Simulation summary

gaseous PhNO2⁻ (doublet, anion of: nitrobenzene) was studied in ωB97X-D3(BJ), where its Hirshfeld charge per O atom equals -0.37 e, its charge on the N atom from Hirshfeld population analysis (HPA) equals 0.07 e, its Hirshfeld charge q of the C atom without C–H bonds equals -0.03 e, its lowest net Hirshfeld charge on any CH fragment equals -0.09 e, its most positive CH group charge (Hirshfeld) equals -0.05 e and its Hirshfeld spin density on each oxygen atom equals 0.20.